Computed values

r2SCAN gives Gd2S3 [No. 62] a mass per unit volume of 6.13 g/cm³, a formation energy ΔEcp relative to the most competing phases of -36 meV/atom and a cohesive energy of 5.73 eV per atom. When it is measured, the density is 6.15 g/cm³ (orthorhombic).